GFN1-xTB (tight binding) gives hexagonal-diamond germanium (started as lonsdaleite) an E − E(diamond structure) of 8.27 meV per atom.